Calculated properties

Formula & Space group & System & Functional & Result \\
\hline
CaY4Ag5(101) slab & No. 123 & YAg-terminated, with YAg and CaAg beneath & r2SCAN & outward relaxation of surface Ag atoms relative to the slab center -0.08 Å; outward relaxation of surface Y atoms relative to the slab center -0.22 Å \\
L10 MnIr & P4/mmm & (100) surface, ending in half a plane of Mn over Ir & r2SCAN & outward relaxation of surface Mn atoms relative to the slab center -0.14 Å \\
Ti3CO3 & P21/m & (001) surface, ending in TiO2 over Ti2C & r2SCAN & outward relaxation of surface O atoms relative to the slab center 0.00 Å; outward relaxation of surface Ti atoms relative to the slab center -0.12 Å \\
La5Si2P2(100) slab & No. 64 & P-terminated, with 2 La beneath & r2SCAN+rVV10 & outward relaxation of surface P atoms relative to the slab center -0.13 Å \\
PbPt2O4 & P-1 & (001) surface, ending in half a plane of Pt over Pb & r2SCAN & outward relaxation of surface Pt atoms relative to the slab center -0.17 Å \\
MnPd5S(001) slab & No. 123 & terminated by half a plane of S, with 2 Pd beneath & r2SCAN & outward relaxation of surface S atoms relative to the slab center -0.34 Å \\
Ga2SbAs & I-42d & (001) surface, ending in half a plane of Ga over SbAs & r2SCAN+rVV10 & outward relaxation of surface Ga atoms relative to the slab center -1.21 Å \\
TlScMo2O8(10-12) slab & No. 164 & O-terminated, with O beneath & r2SCAN & outward relaxation of surface O atoms relative to the slab center -0.20 Å \\
CaCu3O4(110) slab & No. 223 & terminated by half a plane of CuO2, with Cu beneath & r2SCAN & outward relaxation of surface O atoms relative to the slab center -0.12 Å; outward relaxation of surface Cu atoms relative to the slab center -0.26 Å \\
Sc8C3N(0001) slab & No. 166 & terminated by 4 Sc, with C3N beneath & r2SCAN & outward relaxation of surface Sc atoms relative to the slab center -0.07 Å \\
YNiGaGe2(010) slab & No. 65 & GaGe-terminated, with Ni beneath & r2SCAN & outward relaxation of surface Ge atoms relative to the slab center 0.08 Å; outward relaxation of surface Ga atoms relative to the slab center -0.15 Å \\
CaGa2Al2(112) slab & No. 139 & Ga-terminated, with CaAl2 beneath & r2SCAN & outward relaxation of surface Ga atoms relative to the slab center -0.05 Å \\
YFe2Si2 & I4/mmm & (101) surface, ending in half a plane of Y over Fe & r2SCAN & outward relaxation of surface Y atoms relative to the slab center -0.26 Å \\
Zr2RuAl3(10-10) slab & No. 194 & Zr2Al-terminated, with 2 Al beneath & r2SCAN & outward relaxation of surface Al atoms relative to the slab center 0.06 Å; outward relaxation of surface Zr atoms relative to the slab center -0.15 Å \\
MgZnO2 & R-3m & (10-17) surface, ending in half a plane of Zn over O & r2SCAN & outward relaxation of surface Zn atoms relative to the slab center -0.17 Å \\
Ba2UO2(PO4)2(001) slab & No. 2 & P-terminated, with O beneath & r2SCAN & outward relaxation of surface P atoms relative to the slab center -0.82 Å \\